DFT results

## bare Ru(0001), H2 adsorbed on a full inhibitor layer of acetic acid (bound by AcOH → C2H3O2* + ½ H2; 7.6 per nm²), 1.57 nm² cell
r2SCAN+rVV10 results
remark: includes a rearrangement of the surface
shortest distance from the molecule's H to the surface's Ru: 1.78 Å
elongation of the molecule's most stretched H-H bond on adsorption: 13 %
net Bader charge of the adsorbed molecule: 0.04 e

## OH-terminated a-Ta2O5 (4.7 groups/nm²) following O–H* + Ru(C5H4C2H5)2(g) → O–Ru(C5H4C2H5)* + C5H5C2H5(g), H2 adsorbed, 1.27 nm² of surface per supercell
r2SCAN+rVV10 results
remark: one patch of a glass that a learned potential made; the adsorbed molecule has a nearly broken bond; the slab has a lower form
shortest distance from the molecule's H to the surface's Ru: 1.69 Å
elongation of the molecule's most stretched H-H bond on adsorption: 23 %
net Bader charge of the adsorbed molecule: -0.07 e

## OH-terminated a-HfO2 (6.7 groups/nm²) following O–H* + Ru(C5H4C2H5)2(g) → O–Ru(C5H4C2H5)* + C5H5C2H5(g), H2 adsorbed, 1.19 nm² of surface per supercell
r2SCAN+rVV10 results
remark: one patch of a glass that a learned potential made; the adsorbed molecule has a nearly broken bond; the reference surface relaxed to a lower form
shortest distance from the molecule's H to the surface's Ru: 1.70 Å
elongation of the molecule's most stretched H-H bond on adsorption: 20 %
net Bader charge of the adsorbed molecule: -0.07 e

## hydroxylated monoclinic ZrO2(-111), with 4.5 bridging OH per nm², carrying the product of O-H* + Ru(EtCp)2 → O-Ru(EtCp)* + EtCpH, H2 adsorbed, 1.33 nm² of surface per supercell
r2SCAN+rVV10 results
remark: the precursor's own reaction is doubtful
shortest distance from the molecule's H to the surface's Ru: 1.74 Å
elongation of the molecule's most stretched H-H bond on adsorption: 14 %
net Bader charge of the adsorbed molecule: -0.02 e